First-principles data

formula & case & functional & remark & C$_Q$(⁹¹Zr) [MHz] & spin-up minus spin-down electron count in the atom's Voronoi cell [electrons] \\
\hline
m-zirconium dioxide & Zr-site Ta complexed with Zr-site Ga, charge +1, spin 1/2, about C1 symmetry, nucleus: Zr with 7 O at 2.04 to 2.30 Å, 2.3 Å from the atom with the most spin & PBEsol on HSE06 geometries & a lower, rearranged state exists & -23.2 & -0.010 \\